Computed values

La2Ir4AlGe3 (P-4m2) by r2SCAN => volume-specific absorption cross-section σ_abs/V of a small sphere in H₂O (400–700 nm) 15 μm²/μm³, volume-specific absorption cross-section σ_abs/V of a small sphere in H₂O (700–1350 nm) 5.9 μm²/μm³
Cu2Ga4Hf3 (Cm) by r2SCAN => shortest Cu–Ga bond length 2.37 Å, NN Ga–Ga separation 2.49 Å, shortest Hf–Cu bond length 2.82 Å, shortest Hf–Ga bond length 2.82 Å
CrMg30O32Sr (P4/mmm) by r2SCAN+U => volume per atom 9.6 Å³ per atom
Ga2Sr3Zn4 (C2/m) by r2SCAN => C44 30.2 GPa, C55 16.2 GPa, C66 27.6 GPa, C15 -13.1 GPa, C25 5.3 GPa, C35 -13.3 GPa
WMoSe2S2 (P-3m1) by r2SCAN+rVV10 => hole effective mass in the ab plane 0.63 m_0, mh* (∥ c) 5.1 m_0
F6IrKNi (Imma) by HSE06 => calculated smallest valence-to-conduction band separation at the same k-point 3.99 eV, calculated band gap with SOC 3.78 eV
F6In2O2 (Fmmm) by r2SCAN+rVV10 => m*e (∥ layers) 0.58 m_0, electron DOS effective mass 0.62 m_0, Nc at 300 K 1.2e+19 cm⁻³, energy offset of the next same-spin conduction band 0.34 eV, energy distance to the bottom of the conduction band of opposite spin 0.03 eV, mdh* 23 m_0
ordered Cs0.5Rb0.5PbF3 (Amm2) by r2SCAN => a-axis hole effective mass 0.71 m_0, mh* (∥ c) 0.91 m_0, hole effective mass along b 0.93 m_0
BrCeSe (P2_1/c) by r2SCAN+rVV10 => average net Bader charge per Ce atom 1.87 e, average net Bader charge per Se atom -1.16 e, average net Bader charge per Br atom -0.71 e
CuAl(SO4)2Cl·14H2O (P-1) by r2SCAN+rVV10 shifted to the HSE06 gap => 589 nm refractive index for polarization 29° off the c-axis 1.44, n (λ = 589 nm, E at 40° to a) 1.46, principal refractive index at 589 nm (43° from b) 1.47
Au6PtSc2 (C2/m) by r2SCAN => Drude plasma energy ħΩ_p 4.30 eV, rms electron group velocity at EF 5.92 ×10⁵ m/s, product of electrical resistivity ρ and carrier mean free path λ 16.9 ×10⁻¹⁶ Ω m², minimum plasma frequency 3.97 eV, max. plasma freq. 4.72 eV, resistivity × MFP along the best axis 14.6 ×10⁻¹⁶ Ω m²
Nb3Te6V (P6_322) by r2SCAN+rVV10 => net spin moment 0.21 μB/atom